crystal; symmetry; system; method; average volume per atom [A^3/atom]
ZrHfSiGeO₈; Cm; -; GGA-PBE; 12.1
Ti₂ZrBa₃O₉; Pmm2; +2% uniaxial strain along [001]; r²SCAN; 13.8
In2TeS; Fmmm; +0.8% uniaxial strain along [001]; r²SCAN; 30.3
NiIr₂TaSi₄; Pm; -; PET-OMat-S (machine-learned potential); 14.2
SnCs₂Br₄Cl₂; I4/mmm; -; AM05; 37.1
Ti₂SrBaO₆; P4mm; +1% biaxial strain in the (110) plane; GGA-PBEsol; 12.4
Sr₂H₂ClBr; P4mm; at 4 GPa; PET-OMAD-S (machine-learned potential); 18.2
ordered W₀.₅Mo₀.₅O₃; Pmc2₁; +1% uniaxial strain along [010]; rVV10; 12.9
AlBN₂; P3m1; -; rev-vdW-DF2; 7.9
Ge7S2Se5; C2/m; -; GGA-PBE; 22.7
Al₄ZnMgO₈; F4̄3m; +3.6% biaxial strain in the (001) plane; GGA-PBEsol; 9.8
ordered WS₁.₇₅Se₀.₂₅; P3m1; -; rev-vdW-DF2; 18.3
ordered Ge₀.₁₂₅Si₀.₈₇₅; Amm2; +0.5% uniaxial strain along [001]; Tersoff (force field); 20.4
Al₂Ga₂InAs₅; I4̄m2; -; SevenNet-l3i5 (machine-learned potential); 24.9
Sn₂RbAsBr₂; P6̄m2; -; GGA-PBEsol; 31.1
GeSi₃C₃Sn; Pm; +0.75% uniaxial strain along [001]; LDA; 13.6